Computed values

Calculations on the gallium vacancy in chalcopyrite copper gallium sulfide (space group I4̄2d) with HSE (remark: further charges may be stable) yield a (0/-1) acceptor level above the valence band of 0.40 eV, a (0/-1) acceptor level below the conduction band of 1.75 eV, a (-1/-2) double acceptor level above the valence band of 0.87 eV, a (-1/-2) double acceptor level below the conduction band of 1.28 eV, a (-2/-3) triple acceptor level above the valence band of 1.28 eV and a (-2/-3) triple acceptor level below the conduction band of 0.86 eV. With r2SCAN with HSE06 band edges, we obtain for lithium substituting for strontium in BaSrZn₂O₂Se₂ (space group P3m1) (remark: further charges may be stable) an emission FWHM at room temperature for electron capture in charge state 0 of 0.45 eV. With r2SCAN with HSE06 band edges, we obtain for the sulfur vacancy in FeSbS (space group P2₁/c) a no-phonon line energy for electron trapping by the defect in charge state +1 of 0.68 eV, a Franck–Condon relaxation energy on electron trapping by the +1 charge state of 0.20 eV, a mean phonon energy Eph for capture of an electron by the +1 charge state of 32 meV, a lower-bound Huang-Rhys factor for capture of an electron by the defect with charge +1 of 6.4, a classical electron capture barrier for charge state +1 of 0.29 eV and a peak photon energy emitted if electron capture by the +1 charge state is radiative of 0.48 eV. With r²SCAN, we obtain for a (101̄1)-oriented surface of CoNiSi₄ (space group R3̄m) (Si termination above Ni) a work function Φ of 5.15 eV. Calculations on Al on Mg's site in Sr2MgTeO6 (space group C2/m) (in the growth that favours it most) with r2SCAN with HSE06 band edges yield a defect formation energy E^f for a mid-gap Fermi level of 0.19 eV. Calculations on a (100)-oriented surface of double perovskite NaBa₂ReO₆ (half a layer of Ba termination above O, from the bulk band edges) with HSE yield an ionization potential of 4.90 eV. With DD-RSH-CAM, we obtain for aluminum substituting for magnesium in Mg₂ZnO₃ (space group P3̄m1) a (+1/0) donor level above the valence band of 6.69 eV and a (+1/0) donor level below the conduction band of 0.03 eV. With DD-RSH-CAM, we obtain for antisite zirconium on the barium sublattice in perovskite barium zirconium sulfide (space group Pnma) (remark: further charges may be stable) a (+2/+1) double donor level above the valence band of 1.97 eV and a (+2/+1) double donor level below the conduction band of 0.02 eV. Calculations on lanthanum substituting for hafnium adjacent to yttrium substituting for zirconium in HfZrO₄ (HZO) (space group Pc) (an ordered alloy) with r²SCAN (remark: the host may rearrange around La_Hf–Y_Zr(+2); the host may rearrange around La_Hf(+1); the host may rearrange around Y_Zr(+1)) yield an E_bind ((La(Hf)-Y(Zr))⁺² formed from La(Hf)⁺¹ + Y(Zr)⁺¹, positive means attraction) of 0.21 eV. Calculations on vanadium substituting for yttrium in BaY₂Si₂O₇F₂ (space group P1̄) (site 2i at 0.17 0.2 0.62) with r2SCAN with HSE06 band edges yield an unpaired electron number in the q = +2 state of 0.00, an unpaired electron number in the q = +1 state of 1, an unpaired electron number in the q = 0 state of 2 and an unpaired electron number in the q = -1 state of 3. Calculations on the neutral barium vacancy in brownmillerite barium indate (Ba-rich) with r²SCAN yield an E_form of 8.14 eV. With r²SCAN, we obtain for a (010)-oriented surface of Sr₂YRhO₆ (space group P2₁/c) (O termination above O and Sr) an atom-projected moment m of the Rh atoms closest to the surface of 0.82 μB. With r2SCAN with HSE06 band edges, we obtain for the yttrium vacancy in Y₃AlO₆ (space group Cmc2₁) (site 8b at 0.19 0.39 0.04, in the growth that favours it most) a formation energy (charge -3, Fermi level at VBM) of 10.60 eV. With r2SCAN+rVV10, we obtain for a (101̄0)-oriented surface of GeSiTe₃ (space group P3̄1m) (2 Te termination above Ge) a work function Φ of 4.73 eV. With r²SCAN, we obtain for a (110)-oriented surface of Ga₄Al₅ (space group Cmmm) (Ga termination above Al) a work function Φ of 4.13 eV. With r²SCAN, we obtain for the nitrogen vacancy adjacent to interstitial hydrogen in beta-silicon nitride a metastable (+2/+1) double donor level above the valence band of 1.60 eV and a metastable (-1/-2) double acceptor level above the valence band of 2.95 eV.